According to optB88-vdW//r²SCAN+rVV10, the reaction Ru(tmm)(CO)3 → Ru(tmm)(CO)2* + CO (Ru(tmm)(CO)3 = tricarbonyl(trimethylenemethane)ruthenium) at a full inhibitor layer of butyl(dimethylamino)dimethylsilane (bound by SiMe2(nBu)(NMe2) + H* → SiC6H15* + C2H7N; 0.7 per nm²) on methylated amorphous SiO₂ as a model for SiOCH, with 2.8 Si–CH₃ nm⁻² and 1.4 OH nm⁻² (1.45 nm² cell) (remark: not checked against measurements; from a constrained structure, not a true saddle; one patch of a glass that a learned potential made; the slab may have a lower form) has a transition-state energy (relative to the separated reactants) of 1.05 eV, an activation barrier (from the adsorbed state) of 1.88 eV and a shift of the transition-state energy by the inhibitor (inhibited less uninhibited surface, each at its best site) of 0.11 eV.
According to rev-vdW-DF2//r²SCAN+rVV10, the reaction RuCp2 → C10H9Ru* + H* (by C-H scission, on the surface's metal atoms; RuCp2 = bis(cyclopentadienyl)ruthenium) at a full inhibitor layer of bis(dimethylamino)dimethylsilane (bound by SiMe2(NMe2)2 → SiC4H12N* + C2H6N*; 1.1 per nm²), less one molecule per cell, on bare TiN(100) (1.78 nm² cell) (remark: not checked against measurements; an unconfirmed saddle) has a transition-state energy (relative to the separated reactants) of 0.31 eV, an activation barrier (from the adsorbed state) of 1.00 eV and a shift of the transition-state energy by the inhibitor (inhibited less uninhibited surface, each at its best site) of -0.52 eV.
At the HSE06-D3(BJ)//r²SCAN+rVV10 level, the reaction O-H* + AlMe2(OiPr) → O-AlMe(OiPr)* + CH4 (AlMe2(OiPr) = isopropoxodimethylaluminium) on non-crystalline Al₂O₃ with 7.2 surface OH groups per square nanometer (1.11 nm² cell) (remark: r2SCAN+rVV10 missed its lab check on barriers; one patch of a glass that a learned potential made; the slab has a lower form) shows a transition-state energy (relative to the separated reactants) of -1.89 eV.
At the ωB97M-V//r²SCAN+rVV10 level, the reaction N-H* + Ru(EtCp)2 → N-Ru(EtCp)* + EtCpH (Ru(EtCp)2 = bis(ethylcyclopentadienyl)ruthenium) at a full inhibitor layer of pivalic acid (bound by tBuCOOH + NH2* → C5H9O2* + NH3; 3.4 per nm²) on amorphous Si₃N₄ film surface with NH₂ and NH site densities of 4.3 and 4.3 nm⁻², respectively (1.16 nm² cell) (remark: not checked against measurements; a structure isn't fully relaxed; from a constrained structure, not a true saddle; its edge-sharing tetrahedra may be unusually reactive; one patch of a glass that a learned potential made; the slab has a lower form) shows a transition-state energy (relative to the separated reactants) of 9.31 eV, an activation barrier (from the adsorbed state) of 10.04 eV and a shift of the transition-state energy by the inhibitor (inhibited less uninhibited surface, each at its best site) of 7.32 eV.
At the optB88-vdW//r²SCAN+rVV10 level, the reaction Hf(NMe2)4 → HfC8H24N4(H)* (in which the surface's O-H bond parts, with what it took from the surface in brackets; Hf(NMe2)4 = tetrakis(dimethylamido)hafnium) at a full inhibitor layer of methanesulfonic acid (bound by MeSO3H + OH* → CH3SO3* + H2O; 4.2 per nm²) on non-crystalline HfO₂ with 6.7 surface OH groups per square nanometer (1.19 nm² cell) (remark: not checked against measurements; one patch of a glass that a learned potential made; other bonds change too) shows a transition-state energy (relative to the separated reactants) of 0.63 eV, an activation barrier (from the adsorbed state) of 1.70 eV and a shift of the transition-state energy by the inhibitor (inhibited less uninhibited surface, each at its best site) of 2.91 eV.
According to r²SCAN+rVV10, the reaction RuO4 → RuO3* + O* (with further changes of bonds, opening one of the surface's Si-Si bonds, with one of its O inserted into a bond of the surface) on Si(100)-(2×1):H with one H per dimer atom (1.18 nm² cell) (remark: this method missed its lab check on barriers; a higher saddle may lie on the way; a spin crossing wasn't calculated; a structure isn't fully relaxed; an unconfirmed saddle; other bonds change too; the path was followed in a higher electronic state) has a transition-state energy (relative to the separated reactants) of -4.19 eV and a largest barrier from a minimum on the path itself of 0.45 eV.
According to optB88-vdW//r²SCAN+rVV10, the reaction C3H9Si* + H2O → C3H10OSi + H* at a full inhibitor layer of chlorotrimethylsilane (bound by SiMe3Cl → SiC3H9* + Cl*; 2.0 per nm²) on bare W(110) (1.48 nm² cell) (remark: r2SCAN+rVV10 missed its lab check on layers' densities and losses; a higher saddle may lie on the way) has a transition-state energy (relative to the separated reactants) of 0.21 eV and a largest barrier from a minimum on the path itself of 1.41 eV.
At the rev-vdW-DF2//r²SCAN+rVV10 level, the reaction Mo(MeCp)(CO)2(NO) → O* + C8H7MoNO2* (Mo(MeCp)(CO)2(NO) = dicarbonyl(methylcyclopentadienyl)(nitrosyl)molybdenum) at a full inhibitor layer of butanethiol (bound by BuSH → C4H9S* + ½ H2; 5.9 per nm²), less one molecule per cell, on Mo (110), bare (1.54 nm² cell) (remark: not checked against measurements; the inhibitors move aside, over an unknown barrier; the top may be a constrained point on the way into the layer) shows a transition-state energy (relative to the separated reactants) of 0.77 eV and a shift of the transition-state energy by the inhibitor (inhibited less uninhibited surface, each at its best site) of 6.92 eV.